Simulation summary

Si(GeH₃)F₂-GeH₃ cluster model of SiGe in the second intermediate state of silicon–germanium bond scission by OH⁻ in water, 3 further explicit waters, etchant at 1 mol/L, associative path; at this point: with the bond broken and a new group on the center / ωB97M-V/SMD//B3LYP-D4 / IAO partial charge of the central Si: 1.67 e / IAO charge on the leaving Ge: -0.40 e / bond order (Wiberg) of the new Si–O linkage: 0.84
third transition state in the aqueous cleavage of the Si-Si bond of Si(SiH3)(OH)2-SiH3 (a cluster model of silicon) by water (helped by F⁻), 3 further explicit waters, etchant at 1 mol/L, associative path; at this point: 2 H transfers / ωB97M-V/SMD//B3LYP-D4 / IAO partial charge of the central Si: 1.53 e / IAO charge on the leaving Si: -0.07 e
Si(GeH₃)₂(OH)-GeH₃ cluster model of SiGe in the second intermediate state of silicon–germanium bond scission by HF₂⁻ in water, 3 further explicit waters, etchant at 1 mol/L, associative path; at this point: with the bond broken and a new group on the center / ωB97M-V/SMD//B3LYP-D4 (remark: a structure keeps a stray imaginary mode) / IAO partial charge of the central Si: 1.17 e / IAO charge on the leaving Ge: -0.13 e / bond order (Wiberg) of the new Si–F linkage: 0.58
intermediate in the aqueous cleavage of the Si-Sb bond of SiH2(OH)-SbH2 (a cluster model of antimony-doped silicon) by water, 3 further explicit waters, in pure water, direct path with no adduct; at this point: with the bond broken and a new group on the center / ωB97M-V/SMD//B3LYP-D4 / IAO partial charge of the central Si: 1.38 e / IAO charge on the leaving Sb: -0.46 e
TS3 structure on the Si–Ge cleavage pathway of SiF₃-GeH₃ (a molecular model of SiGe) reacting with HF in water, 3 further explicit waters, etchant at 1 mol/L, associative path; at this point: Si-O forms and 2 H transfers / ωB97M-V/SMD//B3LYP-D4 / IAO partial charge of the central Si: 2.21 e / IAO charge on the leaving Ge: -0.34 e
third intermediate in the aqueous cleavage of the Si-Si bond of SiH2(SiH3)-SiH3 (a cluster model of silicon) by water (helped by ethylenediamine), 3 further explicit waters, etchant at 1 mol/L, associative path; at this point: with the bond broken and a new group on the center / ωB97M-V/SMD//B3LYP-D4 / IAO partial charge of the central Si: 0.87 e / IAO charge on the leaving Si: -0.32 e / bond order (Wiberg) of the new Si–O linkage: 0.88
the third transition state in the aqueous cleavage of the Si-Si bond of SiH2(SiH3)-SiH3 (a cluster model of silicon) by F⁻, 3 further explicit waters, etchant at 1 mol/L, associative path; at this point: Si-O forms and H transfer / ωB97M-V/SMD//B3LYP-D4 / IAO partial charge of the central Si: 0.89 e / IAO charge on the leaving Si: -0.07 e / Si-O WBO (bond being formed): 0.30
second intermediate in the aqueous cleavage of the Si-Si bond of Si(OH)3-SiH2OH (a cluster model of silicon) by F⁻, 3 further explicit waters, etchant at 1 mol/L, associative path; at this point: with the bond broken and a new group on the center / ωB97M-V/SMD//B3LYP-D4 / IAO partial charge of the central Si: 1.99 e / IAO charge on the leaving Si: 0.19 e / bond order (Wiberg) of the new Si–F linkage: 0.61
third transition state in the aqueous cleavage of the Si-Ge bond of Si(GeH3)(OH)2-GeH3 (a cluster model of SiGe) by HF2⁻ with NH4⁺, 3 further explicit waters, etchant at 1 mol/L, its parts already together, associative path; at this point: 3 H transfers / ωB97M-V/SMD//B3LYP-D4 / IAO partial charge of the central Si: 1.59 e / IAO charge on the leaving Ge: -0.12 e
the second intermediate in the aqueous cleavage of the Si-Si bond of SiH(OSiH3)(SiH3)-SiH3 (a cluster model of silicon's native oxide) by OH⁻, 3 further explicit waters, etchant at 1 mol/L, associative path; at this point: with the bond broken and a new group on the center / ωB97M-V/SMD//B3LYP-D4 / IAO partial charge of the central Si: 1.18 e / IAO charge on the leaving Si: -0.24 e
the third transition state in the aqueous cleavage of the Si-Ge bond of SiH2(OH)-GeH3 (a cluster model of SiGe) by OH⁻, 3 further explicit waters, etchant at 1 mol/L, associative path; at this point: H transfer / ωB97M-V/SMD//B3LYP-D4 / IAO partial charge of the central Si: 1.35 e / IAO charge on the leaving Ge: -0.08 e
fourth transition state in the aqueous cleavage of the Si-Ge bond of Si(OSiH3)3-GeH3 (a cluster model of SiGe under its native oxide) by F⁻, 3 further explicit waters, etchant at 1 mol/L, associative path; at this point: H transfer / ωB97M-V/SMD//B3LYP-D4 / IAO partial charge of the central Si: 1.89 e / IAO charge on the leaving Ge: -0.16 e
second intermediate in the aqueous cleavage of the Si-Ge bond of SiH(GeH3)(OH)-GeH3 (a cluster model of SiGe) by F⁻, 3 further explicit waters, etchant at 1 mol/L, associative path; at this point: with the bond broken and a new group on the center / ωB97M-V/SMD//B3LYP-D4 / IAO partial charge of the central Si: 1.31 e / IAO charge on the leaving Ge: -0.42 e / bond order (Wiberg) of the new Si–F linkage: 0.59
second intermediate in the aqueous cleavage of the Si-Si bond of Si(GeH3)(SiH3)(OH)-SiH3 (a cluster model of SiGe) by HF2⁻, 3 further explicit waters, etchant at 1 mol/L, associative path; at this point: with the bond broken and a new group on the center / ωB97M-V/SMD//B3LYP-D4 / IAO partial charge of the central Si: 1.13 e / IAO charge on the leaving Si: -0.23 e / bond order (Wiberg) of the new Si–F linkage: 0.58
second intermediate in the aqueous cleavage of the Si-Si bond of Si(OH)3-SiH3 (a cluster model of silicon) by F⁻, 2 further explicit waters, etchant at 1 mol/L, associative path; at this point: with the bond broken and a new group on the center / ωB97M-V/SMD//B3LYP-D4 / IAO partial charge of the central Si: 1.99 e / IAO charge on the leaving Si: -0.26 e / bond order (Wiberg) of the new Si–F linkage: 0.61
second intermediate in the aqueous cleavage of the Si-Si bond of Si(SiH3)2(OH)-SiH3 (a cluster model of silicon) by water (helped by ethylenediamine), 3 further explicit waters, etchant at 1 mol/L, associative path; at this point: with the bond broken and a new group on the center / ωB97M-V/SMD//B3LYP-D4 / IAO partial charge of the central Si: 1.06 e / IAO charge on the leaving Si: -0.27 e
third transition state in the aqueous cleavage of the Si-Ge bond of Si(GeH3)(OH)2-GeH3 (a cluster model of SiGe) by water, 3 further explicit waters, in pure water, associative path; at this point: H transfer / ωB97M-V/SMD//B3LYP-D4 / IAO partial charge of the central Si: 1.58 e / IAO charge on the leaving Ge: -0.18 e
the fourth transition state in the aqueous cleavage of the Si-Ge bond of SiF3-GeH3 (a cluster model of SiGe) by F⁻, 3 further explicit waters, etchant at 1 mol/L, associative path; at this point: 2 H transfers / ωB97M-V/SMD//B3LYP-D4 / IAO partial charge of the central Si: 2.08 e / IAO charge on the leaving Ge: -0.35 e
third transition state in the aqueous cleavage of the Si-Si bond of SiH2F-SiH3 (a cluster model of silicon) by OH⁻, 3 further explicit waters, etchant at 1 mol/L, associative path; at this point: H transfer / ωB97M-V/SMD//B3LYP-D4 / IAO partial charge of the central Si: 1.42 e / IAO charge on the leaving Si: -0.12 e